Crystal, Space group, System, Functional, Remark, Result
Rh, Fm-3m, Re on Rh's site at the top of the slip by 1/6[11-2] on (111), r2SCAN, not checked against measurements, "ΔE_seg (site adjacent to the fault plane, nearest position, negative = segregation favored) 0.102 eV; segregation energy at the lowest-energy site near the fault (negative = bound) -0.106 eV; change in fault energy per 1% of sites, estimated for a dilute random solid solution -0.4 mJ/m²"
ZnSe, F-43m, "Ca_Zn at the (111) intrinsic stacking fault, charge 0", r2SCAN, not checked against measurements, "ΔE_seg (site adjacent to the fault plane, nearest position, negative = segregation favored) -0.095 eV; change in fault energy per 1% of sites, estimated for a dilute random solid solution -1.8 mJ/m²"
Al, Fm-3m, Hf substituting for Al at the unstable stacking fault for 1/6[11-2] slip on (111), PBEsol on r2SCAN geometries, not checked against measurements, "ΔE_seg (site adjacent to the fault plane, nearest position, negative = segregation favored) -0.111 eV"
C in place of one Rh atom 0.8 Å below the Si-terminated MnP-type RhSi(011) surface, -, "axes b < a < c, C relaxes off the site", r2SCAN+rVV10 on rescaled rev-vdW-DF2 geometries, "the same calculation in rev-vdW-DF2 missed its lab check on pure metals; reference state: a whole plane shifted sideways, so it may depend on the slab's size", "E_seg (vs. equivalent site 3.3 Å deep, negative when this site is preferred) 0.04 eV"